Computed values

amorphous indium gallium oxide (In:Ga = 2:1 in atomic ratio) with interstitial fluorine, site-averaged | r²SCAN + transition-state theory (remark: a learned potential made the glass; not checked against measurements; a lower hop is often missed; one hop doesn't show how mobile it is; leaves out hops that are too fast for the theory, which lowers the mean) | log10 of the F jump frequency per second via the lowest-barrier path, q = -1, at 100 °C -0.9 | log10 of the F jump frequency per second via the lowest-barrier path, q = -1, at 250 °C 3.0 | log10 of the F jump frequency per second via the lowest-barrier path, q = -1, at 400 °C 5.2
oxygen interstitial (O_i) in a-In-Ga-Zn-O with In:Ga:Zn = 2:1:1, site-averaged | r²SCAN + transition-state theory (remark: a learned potential made the glass; not checked against measurements; it may sooner change its charge at most sites; a lower hop is often missed) | lg of the lowest-barrier migration-hop rate of the surplus oxide ion in s⁻¹, charge -2, at 100 °C 0.7 | lg of the lowest-barrier migration-hop rate of the surplus oxide ion in s⁻¹, charge -2, at 250 °C 4.3
interstitial H in amorphous Ga-Zn oxide (Ga:Zn = 2:1), mean over sites | HSE06 + transition-state theory with r²SCAN prefactors (remark: a learned potential made the glass; not checked against measurements) | log10(k/s⁻¹) of the lowest-barrier metal-to-metal H hop at 100 °C, q = -1 1.9
interstitial N2 in amorphous In-Zn-O (In:Zn = 1:5), averaged over sites bordering voids | r²SCAN + transition-state theory (remark: a learned potential made the glass; not checked against measurements; a lower hop is often missed; one hop doesn't show how mobile it is) | lg of the lowest-barrier N2 hop rate in s⁻¹ at 100 °C and charge 0 -7.3 | lg of the lowest-barrier N2 hop rate in s⁻¹ at 250 °C and charge 0 -1.4 | lg of the lowest-barrier N2 hop rate in s⁻¹ at 400 °C and charge 0 1.8
amorphous indium zinc oxide (In:Zn = 1:1 in atomic ratio) with interstitial oxygen, site-averaged | r²SCAN + transition-state theory (remark: a learned potential made the glass; not checked against measurements; it may sooner change its charge at most sites; a lower hop is often missed) | log10(rate/s⁻¹) of O-O bond migration to a new O pair, lowest barrier, q = 0, T = 100 °C -1.9 | log10(rate/s⁻¹) of O-O bond migration to a new O pair, lowest barrier, q = 0, T = 250 °C 2.4 | log10(rate/s⁻¹) of O-O bond migration to a new O pair, lowest barrier, q = 0, T = 400 °C 4.8
an interstitial N2 molecule in amorphous In-Ga-Zn oxide (In:Ga:Zn = 3:2:1), mean over sites beside voids | HSE06 (relaxed in HSE06) + transition-state theory with r²SCAN prefactors (remark: a learned potential made the glass; not checked against measurements; a lower hop is often missed; one hop doesn't show how mobile it is) | lg of the lowest-barrier N2 hop rate in s⁻¹ at 100 °C and charge 0 -9.6 | lg of the lowest-barrier N2 hop rate in s⁻¹ at 250 °C and charge 0 -3.4 | lg of the lowest-barrier N2 hop rate in s⁻¹ at 400 °C and charge 0 0.1
interstitial H in amorphous In-Ga-Zn oxide (In:Ga:Zn = 10:1:1), mean over sites | DD-PBE0 + transition-state theory with r²SCAN prefactors (remark: a learned potential made the glass; not checked against measurements; in r2SCAN it would probably ionise first at some sites) | log10(k/s⁻¹) of the lowest-barrier metal-to-metal H hop at 100 °C, q = -1 1.4
one H sitting in an O vacancy of amorphous In-Sn oxide having In:Sn = 5:1, site-averaged | HISS + transition-state theory with r²SCAN prefactors (remark: a learned potential made the glass; not checked against measurements; in r2SCAN it would probably ionise first at some sites) | log10 k_hop(100 °C) in s⁻¹, minimum-E_a transfer of H from a metal cation to a lattice oxygen giving OH, charge state +1 -4.3 | log10 k_hop(250 °C) in s⁻¹, minimum-E_a transfer of H from a metal cation to a lattice oxygen giving OH, charge state +1 0.8 | log10 k_hop(400 °C) in s⁻¹, minimum-E_a transfer of H from a metal cation to a lattice oxygen giving OH, charge state +1 3.6
V_O in amorphous Ga-Sn-O (Ga:Sn = 1:1 at. ratio), site-averaged | DD-PBE0 + transition-state theory with r²SCAN prefactors (remark: a learned potential made the glass; not checked against measurements; in r2SCAN it would probably ionise first at most sites; a larger cell would probably lower r2SCAN's barrier at most sites) | log10(k/s⁻¹) for the lowest-barrier vacancy jump at 100 °C, q = 0 -9.1 | log10(k/s⁻¹) for the lowest-barrier vacancy jump at 250 °C, q = 0 -2.5 | log10(k/s⁻¹) for the lowest-barrier vacancy jump at 400 °C, q = 0 1.2
interstitial Cl in amorphous In-Ga-Zn oxide (In:Ga:Zn = 1:2:1), mean over sites | HSE06 (relaxed in HSE06) + transition-state theory with r²SCAN prefactors (remark: a learned potential made the glass; not checked against measurements; a lower hop is often missed; one hop doesn't show how mobile it is) | log10 of the Cl jump frequency per second via the lowest-barrier path, q = -1, at 100 °C -4.9 | log10 of the Cl jump frequency per second via the lowest-barrier path, q = -1, at 250 °C 0.1 | log10 of the Cl jump frequency per second via the lowest-barrier path, q = -1, at 400 °C 2.9
(H2)_i in a-InGaZnO4, averaged over sites bordering voids | HISS + transition-state theory with r²SCAN prefactors (remark: a learned potential made the glass; not checked against measurements) | lg of the lowest-barrier H2 hop rate in s⁻¹ at 100 °C and charge 0 1.4 | lg of the lowest-barrier H2 hop rate in s⁻¹ at 250 °C and charge 0 4.6 | lg of the lowest-barrier H2 hop rate in s⁻¹ at 400 °C and charge 0 6.4
fluorine interstitial (F_i) in a-In-Ga-Zn-O with In:Ga:Zn = 4:2:3, site-averaged | HSE06 (relaxed in HSE06) + transition-state theory with r²SCAN prefactors (remark: a learned potential made the glass; not checked against measurements; a lower hop is often missed; one hop doesn't show how mobile it is) | log10 of the F jump frequency per second via the lowest-barrier path, q = -1, at 100 °C -3.9 | log10 of the F jump frequency per second via the lowest-barrier path, q = -1, at 250 °C 0.9 | log10 of the F jump frequency per second via the lowest-barrier path, q = -1, at 400 °C 3.6
hydrogen interstitial (H_i) in a-In-W-Zn-O with In:W:Zn = 3:1:2, site-averaged | r²SCAN + transition-state theory (remark: a learned potential made the glass; not checked against measurements) | log10 k_hop(100 °C) in s⁻¹, minimum-E_a transfer of H from a metal cation to a lattice oxygen giving OH, charge state -1 1.2 | log10 k_hop(250 °C) in s⁻¹, minimum-E_a transfer of H from a metal cation to a lattice oxygen giving OH, charge state -1 4.6 | log10 k_hop(400 °C) in s⁻¹, minimum-E_a transfer of H from a metal cation to a lattice oxygen giving OH, charge state -1 6.5
O vacancy occupied by two H in amorphous In-Ga-Zn oxide with In:Ga:Zn = 1:4:1, site-averaged | r²SCAN + transition-state theory (remark: a learned potential made the glass; not checked against measurements) | log10(k/s⁻¹) of the lowest-barrier metal-to-metal H hop at 100 °C, q = 0 1.8 | log10(k/s⁻¹) of the lowest-barrier metal-to-metal H hop at 250 °C, q = 0 5.0
an O vacancy holding one H in amorphous In-Y oxide (In:Y = 5:1), mean over sites | r²SCAN + transition-state theory (remark: a learned potential made the glass; not checked against measurements; in r2SCAN it would probably ionise first at some sites) | log10(k/s⁻¹) of the lowest-barrier metal-to-metal H hop at 100 °C, q = +1 -4.8 | log10(k/s⁻¹) of the lowest-barrier metal-to-metal H hop at 250 °C, q = +1 0.4 | log10(k/s⁻¹) of the lowest-barrier metal-to-metal H hop at 400 °C, q = +1 3.3
oxygen interstitial (O_i) in a-In-Ga-Zn-O with In:Ga:Zn = 2:3:1, site-averaged | r²SCAN + transition-state theory (remark: a learned potential made the glass; not checked against measurements; it may sooner change its charge at most sites; a lower hop is often missed) | log10(rate/s⁻¹) of O-O bond migration to a new O pair, lowest barrier, q = 0, T = 100 °C -1.7 | log10(rate/s⁻¹) of O-O bond migration to a new O pair, lowest barrier, q = 0, T = 250 °C 2.5 | log10(rate/s⁻¹) of O-O bond migration to a new O pair, lowest barrier, q = 0, T = 400 °C 4.8